Calculated properties

Crystal, Symmetry, Case, Method, Remark, Specific surface energy [J m⁻²]
LaS3Tl3 (0001) surface, "R-3, no. 148", -, r2SCAN+rVV10, -, 0.17
Al3O6Pt7 (01-12) surface, "P-3m1, no. 164", -, r²SCAN, -, 1.55
AgBr4Cl2Cs2Ga (103) surface, "I4/mmm, no. 139", -, r2SCAN+rVV10, perhaps lowered by a distortion, 0.28
HfLu3Pt4Sn4 (111) surface, "P-43m, no. 215", -, r²SCAN, -, 1.40
Sr2Br3F13, P-1, (1-11) surface, r²SCAN, -, 0.11
Ge3P5 (40-3) surface, "C2/m, no. 12", -, r²SCAN, may be polar, 0.33
Ga2InO6Sn (101) surface, "Pnnm, no. 58", -, r²SCAN, -, 0.28
HoNiSi2Zn (114) surface, "I-4m2, no. 119", treated as non-magnetic, r²SCAN, -, 1.60
GaGe2La2 (20-1) surface, "C2/m, no. 12", -, r²SCAN, -, 0.75
ZnGa2GeN4, Pmn21, (110) surface, r²SCAN, -, 1.68
Ag3PS4, Pmn21, (120) surface, r2SCAN+rVV10, -, 0.37
Ag5Sc6 (110) surface, "Immm, no. 71", -, r²SCAN, -, 1.24